DFT results

RPBE on r2SCAN geometries gives Cd migration by the vacancy mechanism in TaN (P-6m2) (on N's site, paired with a vacancy of N, rich limits set by the pure elements or spontaneous vacancies, ignoring other compounds) (remark: the same calculation in r2SCAN missed its lab check; may not be converged with the cell's size; a structure wasn't relaxed in its final electronic state; diffusion in real samples may be far faster) an E_a for diffusion, equilibrium c_v, Ta-rich of 4.85 eV and an E_a for diffusion, equilibrium c_v, N-rich of 6.74 eV.
RPBE on r2SCAN geometries predicts that W diffusion via vacancies in titanium disilicide (Cmcm) (on the Ti site, paired with a V_Ti, axes a < c < b, rich limits from the pure elements or spontaneous vacancy formation, competing phases ignored) (remark: the same calculation in r2SCAN missed its lab check; an upper bound; diffusion in real samples may be far faster) has an E_a for diffusion, equilibrium c_v, Ti-rich of 7.21 eV and an E_a for diffusion, equilibrium c_v, Si-rich of 5.84 eV.